Computed values

Pt3Bi2S2 [C2/m] was studied in r²SCAN, where its S 3p orbital occupancy per atom equals 4.5 and its band center ε_3p − EF of occupied S states equals -4.47 eV.

Within r²SCAN, Tl3B3S10 [P-1] is found to have a Tl 6s orbital occupancy per atom of 1.9, a centroid of the occupied Tl 6s PDOS (E_VBM = 0) of -4.33 eV, a Tl 6p orbital occupancy per atom of 0.9, a B 2p orbital occupancy per atom of 2.3, a S 3p orbital occupancy per atom of 4.3 and a centroid of the occupied S 3p PDOS (E_VBM = 0) of -3.30 eV.

Within r²SCAN, the yttrium silicide Y2Si [Cmcm] is found to have an Y 4d orbital occupancy per atom of 2.0, a band center ε_4d − EF of occupied Y states of -1.70 eV, a Si 3p orbital occupancy per atom of 3.2 and a band center ε_3p − EF of occupied Si states of -2.21 eV.

the lanthanum silver nitride La6Ag3N [P2_1/c] was studied in r²SCAN, where its La 5d orbital occupancy per atom equals 2.1, its band center ε_5d − EF of occupied La states equals -1.44 eV, its La 4f orbital occupancy per atom equals 0.1, its band center ε_4f − EF of occupied La states equals -1.67 eV, its Ag 4d orbital occupancy per atom equals 9.7 and its band center ε_4d − EF of occupied Ag states equals -5.26 eV.